Calculated properties

1. electron-impact fragmentation of BOCl2 gas into the cation BCl2⁺ and the atomic anion O⁻: r2SCAN-D4//ωB97X-D3(BJ) (remark: not checked against measurements) thermodynamic energy threshold E_thr at 0 K 11.86 eV